Relaxed structures from a DFT study of the reaction O-H* + Zr(NEtMe)4 → O-Zr(NEtMe)3* + HNEtMe (first ligand exchange) on amorphous InGaZnO4 with 6.9 OH per nm²

They can include metastable forms, forms that only their symmetry keeps from distorting, and reference structures, such as a clean host or a free molecule. Many lattices were held, and may come from another functional. Learned potentials proposed many of the starting structures, and made any amorphous part.

A slab (9 C, 12 Ga, 37 H, 12 In, 3 N, 55 O, 12 Zn and 1 Zr atoms), relaxed in r2SCAN+rVV10 with the first 49 atoms held:
141
Lattice="10.829 0 0 0.3179 10.7511 0 0 0 32.5" pbc="T T F"
H 6.159 1.301 6.038
H 9.985 6.903 6
O 6.706 1.677 6.732
H 1.831 8.44 6.737
O 10.09 6.826 6.95
O 8.868 9.608 7.05
H 6.772 5.285 7.134
O 2.513 8.651 7.381
H 3.297 10.146 7.561
Zn 3.717 7.121 7.902
Zn 6.086 3.032 8.03
O 6.423 4.947 7.963
O 2.601 5.678 8.016
In 7.698 0.346 8.124
Zn 0.766 6.134 8.088
Ga 9.493 8.29 8.071
O 3.888 10.652 8.162
O 5.386 7.717 8.442
O 4.489 2.702 9.114
O 0.259 7.92 9.051
O 1.716 3.176 9.243
Zn 1.709 9.127 9.236
Ga 4.83 9.322 9.173
O 7.258 2.042 9.269
In 2.622 1.39 9.402
H 9.552 5.044 9.396
O 10.501 5.272 9.447
O 6.345 10.305 9.376
O 8.415 7.617 9.45
In 3.377 4.463 9.578
In 6.727 6.307 9.645
O 9.246 10.389 9.787
O 0.994 0.127 9.881
O 3.435 8.629 10.243
In 5.629 1.426 10.6
O 8.09 4.944 10.619
O 4.987 5.459 10.582
Ga 10.218 0.599 10.681
O 9.913 2.411 10.734
Zn 8.079 2.971 10.749
In 10.23 7.105 10.838
In 7.68 9.351 10.783
In 0.573 3.853 10.89
O 3.678 0.929 11.12
O 2.184 5.177 11.183
Zn 4.381 7.154 11.381
O 6.287 7.765 11.385
O 6.467 2.804 11.964
Zn 2.419 8.977 11.968
O 0.564 8.512 11.882
O 6.575 0.066 11.981
O 1.533 2.311 12.089
O 10.392 5.535 12.212
Zn 5.661 4.571 12.304
Ga 8.667 4.974 12.442
O 9.951 0.35 12.532
O 8.762 8.319 12.454
Ga 2.896 1.194 12.875
O 3.313 7.323 12.917
Ga 7.107 7.547 13.095
Ga 10.275 9.34 13.095
O 8.9 3.288 13.21
O 7.165 5.712 13.225
In 2.302 5.438 13.265
O 3.033 10.108 13.346
In 10.773 2.18 13.455
In 6.555 1.264 13.602
O 4.251 4.602 13.678
O 4.463 1.633 13.883
Zn 4.099 8.621 14.174
O 6.013 8.473 14.26
O 0.963 4.056 14.405
O 1.661 1.389 14.505
O 1.192 6.634 14.74
Ga 4.707 3.222 14.786
O 10.812 9.642 14.842
O 6.592 2.938 15.043
Ga 8.392 3.355 15.016
O 7.468 0.041 15.059
H 1.741 7.314 15.202
Zn 1.886 10.337 15.201
O 9.755 2.143 15.478
O 9.098 4.976 15.515
O 8.453 7.895 15.457
Ga 0.181 5.288 15.623
Ga 7.11 9.172 15.593
O 2.813 8.651 15.694
Zn 9.262 0.333 15.765
In 1.452 2.614 16.173
Zn 10.308 8.428 16.246
O 3.614 3.124 16.304
Ga 8.486 6.389 16.54
H 3.114 8.573 16.607
H 3.36 6.069 16.727
H 3.737 3.865 16.914
O 1.365 0.671 17.019
O 10.348 6.67 17.017
O 0.828 4.353 17.137
O 6.41 9.029 17.272
O 9.911 10.022 17.384
H 0.635 0.423 17.604
H 4.911 5.793 17.565
H 6.033 9.841 17.623
C 3.838 5.945 17.708
O 7.12 6.166 17.666
H 6.732 7.048 17.806
H 9.169 9.925 17.991
H 4.001 8.054 18.131
H 3.417 5.057 18.204
C 3.56 7.148 18.593
Zr 0.737 5.783 18.721
N 2.143 7.324 18.836
H 2.195 9.446 18.875
H 0.679 2.587 19.011
H 9.567 7.992 19.064
H 2.377 2.331 19.445
H 4.11 7.036 19.547
C 1.877 8.59 19.494
H 0.809 8.714 19.697
C 1.447 2.838 19.751
H 8.173 7.216 19.831
N 1.577 4.271 19.873
C 9.252 7.409 19.937
N 10.007 6.172 20.019
H 4.303 4.612 20.35
H 2.408 8.67 20.458
H 1.135 2.38 20.705
H 8.407 5.094 20.847
H 9.399 8.054 20.816
H 9.989 4.313 20.944
C 9.479 5.276 21.039
C 2.259 4.674 21.095
H 3.8 3.136 21.188
C 3.716 4.226 21.189
H 2.217 5.77 21.172
H 1.71 4.285 21.972
H 4.168 4.592 22.116
C 9.653 5.791 22.466
H 9.076 6.702 22.645
H 10.705 6.009 22.667
H 9.313 5.041 23.186

A slab (9 C, 12 Ga, 37 H, 12 In, 3 N, 55 O, 12 Zn and 1 Zr atoms), relaxed in r2SCAN+rVV10 with the first 49 atoms held:
141
Lattice="10.829 0 0 0.3179 10.7511 0 0 0 32.5" pbc="T T F"
H 6.159 1.301 6.038
H 9.985 6.903 6
O 6.706 1.677 6.732
H 1.831 8.44 6.737
O 10.09 6.826 6.95
O 8.868 9.608 7.05
H 6.772 5.285 7.134
O 2.513 8.651 7.381
H 3.297 10.146 7.561
Zn 3.717 7.121 7.902
Zn 6.086 3.032 8.03
O 6.423 4.947 7.963
O 2.601 5.678 8.016
In 7.698 0.346 8.124
Zn 0.766 6.134 8.088
Ga 9.493 8.29 8.071
O 3.888 10.652 8.162
O 5.386 7.717 8.442
O 4.489 2.702 9.114
O 0.259 7.92 9.051
O 1.716 3.176 9.243
Zn 1.709 9.127 9.236
Ga 4.83 9.322 9.173
O 7.258 2.042 9.269
In 2.622 1.39 9.402
H 9.552 5.044 9.396
O 10.501 5.272 9.447
O 6.345 10.305 9.376
O 8.415 7.617 9.45
In 3.377 4.463 9.578
In 6.727 6.307 9.645
O 9.246 10.389 9.787
O 0.994 0.127 9.881
O 3.435 8.629 10.243
In 5.629 1.426 10.6
O 8.09 4.944 10.619
O 4.987 5.459 10.582
Ga 10.218 0.599 10.681
O 9.913 2.411 10.734
Zn 8.079 2.971 10.749
In 10.23 7.105 10.838
In 7.68 9.351 10.783
In 0.573 3.853 10.89
O 3.678 0.929 11.12
O 2.184 5.177 11.183
Zn 4.381 7.154 11.381
O 6.287 7.765 11.385
O 6.467 2.804 11.964
Zn 2.419 8.977 11.968
O 0.558 8.527 11.854
O 6.567 0.069 11.987
O 10.433 5.545 12.216
O 1.537 2.373 12.278
Zn 5.675 4.578 12.293
Ga 8.698 4.993 12.432
O 9.997 0.357 12.543
O 8.755 8.302 12.453
Ga 2.922 1.222 12.856
O 3.283 7.348 12.895
Ga 7.095 7.541 13.085
Ga 10.261 9.331 13.079
O 8.941 3.331 13.194
O 7.189 5.711 13.229
In 2.252 5.456 13.28
O 2.974 10.165 13.324
In 6.53 1.261 13.621
In 10.771 2.17 13.624
O 4.229 4.651 13.64
O 4.42 1.683 13.9
O 5.971 8.446 14.203
Zn 4.078 8.61 14.164
O 0.975 4.097 14.609
Ga 4.74 3.3 14.747
O 1.232 6.696 14.746
O 1.579 1.328 14.831
O 10.755 9.554 14.828
O 6.576 2.993 14.962
Ga 8.354 3.447 14.982
Zn 1.801 10.191 14.999
O 7.312 0.019 15.11
H 1.804 7.326 15.234
O 9.52 2.069 15.409
O 9.145 4.979 15.589
O 8.301 8.013 15.72
O 2.895 8.73 15.736
Ga 6.882 9.179 15.651
Zn 9.114 0.239 15.758
Ga 0.232 5.468 15.799
In 1.686 2.805 16.271
O 3.802 3.241 16.369
Zn 10.226 8.524 16.466
H 3.482 8.904 16.49
Ga 8.466 6.394 16.613
H 10.346 2.068 16.885
H 3.943 4.002 16.948
O 10.281 6.726 17.037
O 5.603 9.179 16.956
O 1.372 4.732 17.175
O 10.1 10.202 17.362
H 7.44 1.729 17.626
O 0.243 1.993 17.551
O 7.035 5.897 17.579
H 5.759 9.853 17.626
H 2.84 0.142 17.708
H 6.502 6.675 17.786
H 6.817 3.368 17.934
H 0.963 4.777 18.048
C 7.249 2.478 18.405
H 9.258 3.249 18.422
H 8.356 8.902 18.507
H 2.248 9.55 18.463
H 2.69 2.346 18.681
C 2.826 10.462 18.683
Zr 10.512 0.363 19.028
H 6.501 2.06 19.088
C 8.54 2.837 19.144
H 3.742 10.132 19.202
N 1.731 0.644 19.457
C 8.16 9.033 19.575
C 2.442 1.869 19.668
H 7.908 10.087 19.735
N 9.153 1.715 19.844
H 7.29 8.426 19.841
H 8.326 3.647 19.86
H 3.432 1.672 20.12
H 0.706 3.103 20.065
H 9.599 7.559 20.191
N 10.544 9.437 20.275
C 9.354 8.613 20.419
C 1.675 2.866 20.517
H 2.245 3.792 20.639
H 0.987 7.868 20.926
H 7.475 1.359 21.12
H 1.656 9.514 21.085
C 8.565 1.525 21.16
C 0.744 8.919 21.161
H 1.481 2.451 21.51
H 9.047 8.618 21.482
H 9.009 0.659 21.657
H 8.73 2.408 21.798
H 0.415 8.937 22.213

A slab (9 C, 12 Ga, 37 H, 12 In, 3 N, 55 O, 12 Zn and 1 Zr atoms), relaxed in r2SCAN+rVV10 with the first 49 atoms held:
141
Lattice="10.829 0 0 0.3179 10.7511 0 0 0 32.5" pbc="T T F"
H 6.159 1.301 6.038
H 9.985 6.903 6
O 6.706 1.677 6.732
H 1.832 8.44 6.737
O 10.09 6.826 6.95
O 8.868 9.608 7.05
H 6.772 5.285 7.134
O 2.513 8.651 7.381
H 3.297 10.146 7.561
Zn 3.717 7.121 7.902
Zn 6.086 3.032 8.03
O 6.423 4.947 7.963
O 2.601 5.678 8.016
In 7.698 0.346 8.124
Zn 0.766 6.134 8.088
Ga 9.493 8.29 8.071
O 3.888 10.652 8.162
O 5.386 7.717 8.442
O 4.489 2.702 9.114
O 0.259 7.92 9.051
O 1.716 3.176 9.243
Zn 1.709 9.127 9.236
Ga 4.83 9.322 9.173
O 7.258 2.042 9.269
In 2.622 1.39 9.402
H 9.552 5.044 9.396
O 10.501 5.272 9.447
O 6.345 10.305 9.376
O 8.415 7.617 9.45
In 3.377 4.463 9.578
In 6.727 6.307 9.645
O 9.246 10.39 9.787
O 0.994 0.127 9.881
O 3.435 8.628 10.243
In 5.629 1.426 10.6
O 8.09 4.944 10.619
O 4.987 5.459 10.582
Ga 10.218 0.599 10.681
O 9.913 2.411 10.734
Zn 8.079 2.971 10.749
In 10.23 7.105 10.838
In 7.68 9.351 10.783
In 0.573 3.853 10.89
O 3.678 0.929 11.12
O 2.184 5.177 11.183
Zn 4.381 7.154 11.381
O 6.286 7.765 11.385
O 6.467 2.804 11.964
Zn 2.419 8.978 11.968
O 0.565 8.515 11.872
O 6.571 0.066 11.979
O 1.543 2.369 12.126
O 10.394 5.531 12.217
Zn 5.658 4.569 12.307
Ga 8.668 4.967 12.446
O 9.947 0.352 12.527
O 8.772 8.311 12.454
Ga 2.895 1.185 12.872
O 3.306 7.311 12.902
Ga 7.121 7.54 13.076
Ga 10.285 9.341 13.094
O 7.171 5.71 13.236
O 8.89 3.307 13.257
In 2.298 5.413 13.286
O 3.08 10.09 13.33
In 10.747 2.188 13.454
In 6.559 1.271 13.601
O 4.269 4.614 13.702
O 4.457 1.637 13.879
Zn 4.132 8.597 14.143
O 6.036 8.426 14.261
O 1.624 1.305 14.449
O 0.912 4.043 14.54
Ga 4.707 3.213 14.797
O 1.354 6.54 14.837
O 10.849 9.608 14.83
O 7.502 0.021 15.001
O 6.586 2.919 15.058
Ga 8.393 3.356 15.079
Zn 1.937 10.262 15.202
H 1.881 7.263 15.253
O 9.762 2.106 15.481
O 8.451 7.94 15.619
Ga 7.098 9.194 15.591
Zn 9.28 0.286 15.728
O 2.918 8.616 15.701
O 9.06 4.9 15.765
Ga 0.18 5.335 15.78
H 6.058 6.303 15.783
In 1.424 2.497 16.112
O 3.552 3.149 16.276
Zn 10.334 8.404 16.256
H 3.33 8.541 16.572
O 6.446 6.245 16.667
Ga 8.433 6.401 16.719
H 3.551 3.98 16.77
O 1.421 0.603 17.03
O 10.398 6.672 16.959
O 0.892 4.193 17.223
O 6.202 9.239 17.171
H 2.859 5.69 17.409
O 10.036 10.066 17.373
H 0.62 0.321 17.503
H 4.53 5.208 17.802
H 0.365 4.199 18.028
H 9.34 10.048 18.039
C 3.643 5.73 18.19
H 2.026 7.801 18.23
Zr 6.006 7.731 18.346
H 6.926 4.685 18.423
N 4.024 7.11 18.417
N 7.97 6.511 18.68
H 6.788 0.007 18.752
H 3.195 8.999 18.837
C 2.917 7.94 18.868
C 7.602 5.157 19.141
H 9.33 8.036 19.116
H 2.939 3.933 19.183
H 8.491 4.515 19.242
H 9.974 6.433 19.321
C 3.13 4.984 19.422
C 9.078 7.043 19.504
H 8.386 10.006 19.747
H 2.196 5.417 19.789
C 7.485 10.632 19.769
H 2.608 7.718 19.9
H 7.108 5.177 20.122
H 7.459 0.86 20.159
H 3.866 5.018 20.232
N 5.961 8.702 20.205
C 6.447 9.99 20.672
H 5.597 10.684 20.804
H 4.829 7.088 20.963
C 8.81 7.13 20.997
H 7.914 7.718 21.199
C 5.257 8.04 21.291
H 8.691 6.143 21.452
H 9.661 7.61 21.486
H 4.428 8.66 21.67
H 6.888 9.87 21.679
H 5.919 7.835 22.15

A slab (9 C, 12 Ga, 37 H, 12 In, 3 N, 55 O, 12 Zn and 1 Zr atoms), relaxed in r2SCAN+rVV10 with the first 49 atoms held:
141
Lattice="10.829 0 0 0.3179 10.7511 0 0 0 32.5" pbc="T T F"
H 6.159 1.301 6.038
H 9.985 6.903 6
O 6.706 1.677 6.732
H 1.832 8.44 6.737
O 10.09 6.826 6.95
O 8.868 9.609 7.05
H 6.772 5.285 7.134
O 2.513 8.651 7.381
H 3.297 10.146 7.561
Zn 3.717 7.121 7.902
Zn 6.086 3.032 8.03
O 6.423 4.947 7.963
O 2.601 5.678 8.016
In 7.698 0.346 8.124
Zn 0.766 6.134 8.088
Ga 9.493 8.29 8.071
O 3.888 10.652 8.162
O 5.386 7.717 8.442
O 4.489 2.702 9.114
O 0.259 7.92 9.051
O 1.716 3.176 9.243
Zn 1.709 9.127 9.236
Ga 4.83 9.322 9.173
O 7.258 2.042 9.269
In 2.622 1.39 9.402
H 9.552 5.044 9.396
O 10.501 5.272 9.447
O 6.345 10.305 9.376
O 8.415 7.617 9.45
In 3.377 4.463 9.578
In 6.727 6.307 9.645
O 9.246 10.39 9.787
O 0.994 0.127 9.881
O 3.435 8.629 10.243
In 5.629 1.426 10.6
O 8.09 4.944 10.619
O 4.987 5.459 10.582
Ga 10.218 0.599 10.681
O 9.913 2.411 10.734
Zn 8.079 2.971 10.749
In 10.23 7.105 10.838
In 7.68 9.351 10.783
In 0.573 3.853 10.89
O 3.678 0.929 11.12
O 2.184 5.177 11.183
Zn 4.381 7.155 11.381
O 6.287 7.765 11.385
O 6.467 2.804 11.964
Zn 2.419 8.978 11.968
O 0.554 8.52 11.887
O 6.579 0.072 11.988
O 1.545 2.337 12.205
O 10.415 5.542 12.209
Zn 5.666 4.573 12.298
Ga 8.688 4.981 12.446
O 9.974 0.353 12.537
O 8.749 8.304 12.474
Ga 2.931 1.217 12.873
O 3.286 7.334 12.9
Ga 7.086 7.535 13.077
Ga 10.243 9.341 13.091
O 8.903 3.298 13.19
O 7.176 5.71 13.221
In 2.276 5.437 13.301
O 3.048 10.131 13.308
In 10.764 2.19 13.537
In 6.562 1.294 13.607
O 4.26 4.642 13.669
O 4.449 1.7 13.896
O 6.005 8.446 14.224
Zn 4.103 8.573 14.176
O 0.977 4.087 14.497
O 1.58 1.268 14.683
Ga 4.775 3.301 14.796
O 10.756 9.583 14.848
O 1.35 6.607 14.893
Zn 1.845 10.139 14.948
O 6.622 2.974 15.017
Ga 8.413 3.437 15.016
O 7.42 0.052 15.071
O 9.691 2.144 15.443
H 1.894 7.257 15.381
O 9.151 5.045 15.467
Ga 6.883 9.271 15.645
Zn 9.2 0.344 15.758
O 2.935 8.741 15.768
Ga 0.239 5.383 15.863
O 8.253 8.089 15.91
In 1.616 2.717 16.123
O 3.745 3.172 16.342
Zn 10.222 8.511 16.409
H 3.55 9.001 16.476
Ga 8.477 6.379 16.6
O 5.527 9.496 16.85
O 10.28 6.736 17.007
H 3.939 3.724 17.113
O 0.942 4.345 17.244
H 5.561 10.354 17.287
O 10.216 10.239 17.378
O 7.099 5.647 17.487
H 9.349 2.529 17.839
H 0.57 0.977 17.877
O 1.181 1.727 17.915
H 6.551 6.299 17.937
H 9.7 10.289 18.19
H 7.651 2.486 18.336
C 8.654 2.801 18.644
H 8.628 3.892 18.731
H 4.353 5.508 18.713
H 2 6.336 18.751
H 0.655 7.412 19.092
H 4.579 2.17 19.214
Zr 0.931 3.633 19.222
H 5.492 4.233 19.191
H 3.016 1.343 19.289
C 1.3 6.644 19.537
C 4.807 4.996 19.571
C 3.627 2.108 19.77
N 2.919 3.379 19.809
H 8.627 5.94 19.776
H 8.998 1.052 19.877
H 9.453 7.499 19.902
C 9.064 2.158 19.96
N 0.551 5.502 20.032
H 5.413 5.729 20.116
N 10.394 2.554 20.345
H 1.887 7.117 20.342
C 3.719 4.407 20.466
C 9.171 6.6 20.459
H 8.335 2.43 20.745
H 3.878 1.764 20.788
H 3.061 5.209 20.808
C 10.397 5.886 21.031
H 8.49 6.901 21.262
H 4.19 3.983 21.37
H 10.793 0.876 21.586
C 10.803 1.979 21.61
H 10.066 4.983 21.554
H 10.872 6.539 21.785
H 0.992 2.295 21.866
H 10.142 2.294 22.434

A slab (9 C, 12 Ga, 37 H, 12 In, 3 N, 55 O, 12 Zn and 1 Zr atoms), relaxed in r2SCAN+rVV10 with the first 49 atoms held:
141
Lattice="10.829 0 0 0.3179 10.7511 0 0 0 32.5" pbc="T T F"
H 6.159 1.301 6.038
H 9.985 6.903 6
O 6.706 1.677 6.732
H 1.831 8.44 6.737
O 10.09 6.826 6.95
O 8.868 9.608 7.05
H 6.772 5.285 7.134
O 2.513 8.651 7.381
H 3.297 10.146 7.561
Zn 3.717 7.121 7.902
Zn 6.086 3.032 8.03
O 6.423 4.947 7.963
O 2.601 5.678 8.016
In 7.698 0.346 8.124
Zn 0.766 6.134 8.088
Ga 9.493 8.29 8.071
O 3.888 10.652 8.162
O 5.386 7.717 8.442
O 4.489 2.702 9.114
O 0.259 7.92 9.051
O 1.716 3.176 9.243
Zn 1.709 9.127 9.236
Ga 4.83 9.322 9.173
O 7.258 2.042 9.269
In 2.622 1.39 9.402
H 9.552 5.044 9.396
O 10.501 5.272 9.447
O 6.345 10.305 9.376
O 8.415 7.617 9.45
In 3.377 4.463 9.578
In 6.727 6.307 9.645
O 9.246 10.389 9.787
O 0.994 0.127 9.881
O 3.435 8.629 10.243
In 5.629 1.426 10.6
O 8.09 4.944 10.619
O 4.987 5.459 10.582
Ga 10.218 0.599 10.681
O 9.913 2.411 10.734
Zn 8.079 2.971 10.749
In 10.23 7.105 10.838
In 7.68 9.351 10.783
In 0.573 3.853 10.89
O 3.678 0.929 11.12
O 2.184 5.177 11.183
Zn 4.381 7.154 11.381
O 6.287 7.765 11.385
O 6.467 2.804 11.964
Zn 2.419 8.977 11.968
O 0.565 8.502 11.893
O 6.581 0.07 11.985
O 1.532 2.316 12.092
O 10.394 5.537 12.216
Zn 5.66 4.571 12.3
Ga 8.67 4.97 12.444
O 9.962 0.341 12.536
O 8.767 8.316 12.462
Ga 2.894 1.2 12.873
O 3.306 7.325 12.912
Ga 7.111 7.541 13.081
Ga 10.285 9.333 13.113
O 8.896 3.278 13.2
O 7.167 5.709 13.222
In 2.295 5.447 13.269
O 3.022 10.117 13.34
In 10.77 2.179 13.457
In 6.542 1.266 13.607
O 4.25 4.614 13.674
O 4.453 1.652 13.895
O 6.013 8.48 14.21
Zn 4.102 8.629 14.158
O 0.958 4.073 14.409
O 1.657 1.388 14.504
Ga 4.716 3.247 14.79
O 1.216 6.653 14.781
O 10.809 9.62 14.872
O 6.59 2.942 15.045
Ga 8.39 3.354 15.009
O 7.44 0.056 15.09
Zn 1.895 10.329 15.212
H 1.778 7.294 15.269
O 9.747 2.134 15.468
O 9.082 4.99 15.467
O 8.407 7.946 15.542
Ga 0.167 5.312 15.628
Ga 7.034 9.193 15.586
O 2.909 8.692 15.733
Zn 9.248 0.323 15.764
In 1.482 2.619 16.16
O 3.628 3.175 16.32
Zn 10.271 8.418 16.306
Ga 8.424 6.366 16.524
H 3.393 8.772 16.565
O 1.402 0.682 17.026
H 3.789 3.855 16.987
O 10.273 6.63 17.026
O 0.834 4.35 17.116
O 6.01 9.08 17.096
O 9.961 10.057 17.404
O 6.927 6.124 17.481
H 0.65 0.437 17.585
H 6.478 6.98 17.563
H 5.93 9.916 17.566
H 9.223 3.048 17.791
H 2.13 6.96 17.937
H 7.626 3.751 18.124
H 1.428 8.573 18.082
H 9.304 10.009 18.106
C 8.57 3.415 18.596
H 3.896 8.515 18.59
C 1.859 7.739 18.677
H 3.899 5.221 18.795
Zr 0.248 5.361 18.847
H 7.794 1.433 18.955
H 2.27 2.333 19.104
N 9.227 4.546 19.223
H 0.522 2.484 19.306
H 4.217 3.528 19.253
C 3.145 8.236 19.337
C 8.248 2.248 19.53
C 4.041 4.537 19.642
N 0.867 7.195 19.581
C 1.485 2.753 19.757
H 7.46 5.53 19.836
N 1.579 4.185 19.939
H 9.152 1.871 20.018
H 3.58 7.458 19.971
H 2.951 9.117 19.954
H 10.834 9.079 20.009
H 4.954 4.849 20.159
C 8.434 5.216 20.237
H 7.535 2.536 20.306
C 0.355 8.163 20.52
C 2.823 4.58 20.572
H 8.948 6.129 20.575
H 1.551 2.213 20.718
H 2.703 5.599 20.954
H 8.273 4.6 21.133
H 10.342 7.749 21.081
H 1.106 8.476 21.26
H 3.023 3.933 21.444

A slab (12 C, 12 Ga, 46 H, 12 In, 4 N, 55 O, 12 Zn and 1 Zr atoms), relaxed in r2SCAN+rVV10 with the first 49 atoms held:
154
Lattice="10.829 0 0 0.3179 10.7511 0 0 0 30" pbc="T T F"
H 6.159 1.301 6.038
H 9.985 6.903 6
O 6.706 1.677 6.732
H 1.831 8.44 6.737
O 10.09 6.826 6.95
O 8.868 9.608 7.05
H 6.772 5.285 7.134
O 2.513 8.651 7.381
H 3.297 10.146 7.561
Zn 3.717 7.121 7.902
Zn 6.086 3.032 8.03
O 6.423 4.947 7.963
O 2.601 5.678 8.016
In 7.698 0.346 8.124
Zn 0.766 6.134 8.088
Ga 9.493 8.29 8.071
O 3.888 10.652 8.162
O 5.386 7.717 8.442
O 4.489 2.702 9.114
O 0.259 7.92 9.051
O 1.716 3.176 9.243
Zn 1.709 9.127 9.236
Ga 4.83 9.322 9.173
O 7.258 2.042 9.269
In 2.622 1.39 9.402
H 9.552 5.044 9.396
O 10.501 5.272 9.447
O 6.345 10.305 9.376
O 8.415 7.617 9.45
In 3.377 4.463 9.578
In 6.727 6.307 9.645
O 9.246 10.389 9.787
O 0.994 0.127 9.881
O 3.435 8.629 10.243
In 5.629 1.426 10.6
O 8.09 4.944 10.619
O 4.987 5.459 10.582
Ga 10.218 0.599 10.681
O 9.913 2.411 10.734
Zn 8.079 2.971 10.749
In 10.23 7.105 10.838
In 7.68 9.351 10.783
In 0.573 3.853 10.89
O 3.678 0.929 11.12
O 2.184 5.177 11.183
Zn 4.381 7.154 11.381
O 6.287 7.765 11.385
O 6.467 2.804 11.964
Zn 2.419 8.977 11.968
O 0.554 8.525 11.874
O 6.56 0.056 11.986
O 1.545 2.368 12.142
O 10.409 5.54 12.211
Zn 5.663 4.561 12.286
Ga 8.682 4.984 12.434
O 9.957 0.346 12.536
O 8.755 8.308 12.483
Ga 2.905 1.195 12.887
O 3.299 7.319 12.904
Ga 7.093 7.537 13.064
Ga 10.276 9.336 13.108
O 8.931 3.329 13.226
O 7.181 5.709 13.225
In 2.296 5.428 13.279
O 3.068 10.103 13.324
In 10.757 2.178 13.475
In 6.52 1.224 13.627
O 4.286 4.653 13.687
O 4.444 1.7 13.917
Zn 4.083 8.607 14.181
O 5.994 8.352 14.271
O 1.62 1.3 14.477
O 0.972 4.052 14.542
O 1.183 6.607 14.717
Ga 4.802 3.303 14.811
O 10.731 9.56 14.884
O 6.646 2.874 15.021
Ga 8.425 3.393 15.033
O 7.733 10.68 15.05
H 1.697 7.292 15.198
Zn 1.835 10.269 15.231
H 5.903 6.017 15.343
O 9.717 2.102 15.461
O 9.097 5.009 15.648
Zn 9.189 0.302 15.737
Ga 0.171 5.336 15.742
O 2.84 8.659 15.715
Ga 6.916 9.151 15.683
O 8.226 7.861 15.957
In 1.586 2.551 16.108
O 6.165 5.626 16.188
O 3.684 3.212 16.324
Zn 10.103 8.388 16.34
Ga 7.892 6.138 16.596
H 3.317 8.741 16.552
H 3.738 4.017 16.862
H 2.55 6.036 17.038
O 5.664 9.385 16.988
O 1.446 0.659 17.052
O 10.707 6.74 17.062
O 0.851 4.162 17.199
H 5.524 10.319 17.18
O 9.935 10.09 17.402
H 0.639 0.456 17.549
H 6.619 3.802 17.516
H 8.324 3.405 17.8
H 3.764 7.086 17.758
C 3.064 6.268 17.972
H 9.278 10.105 18.105
H 0.736 4.052 18.209
H 3.712 5.405 18.24
C 7.378 3.657 18.289
N 8.242 6.015 18.497
H 9.882 2.729 18.644
H 8.292 8.13 18.686
H 6.667 7.443 18.831
H 7.086 2.793 18.894
Zr 10.889 6.152 18.989
N 2.127 6.572 19.037
C 7.728 7.276 19.075
C 7.518 4.9 19.153
H 4.305 8.423 19.249
H 6.505 5.232 19.433
H 10.948 9.104 19.501
C 10.313 2.854 19.639
H 2.757 9.174 19.647
H 0.193 2.026 19.779
H 2.913 4.018 19.792
N 0.142 4.147 19.765
C 3.5 8.446 19.988
H 8.036 4.656 20.094
C 2.851 7.077 20.198
H 7.832 7.275 20.164
H 2.271 2.432 20.259
H 9.507 2.724 20.378
H 9.453 9.255 20.432
H 3.635 6.354 20.498
C 10.482 8.842 20.461
C 2.406 3.467 20.588
N 10.43 7.394 20.558
C 1.072 4.137 20.902
H 3.931 8.809 20.927
H 2.152 7.145 21.038
H 1.27 5.166 21.229
H 0.462 10.619 21.381
H 3.057 3.456 21.468
C 0.406 9.547 21.588
H 1.424 9.166 21.685
H 0.586 3.643 21.759
H 9.712 5.826 21.753
C 9.902 6.903 21.815
H 8.946 7.39 22.075
H 10.728 9.423 22.548
H 10.588 7.068 22.659
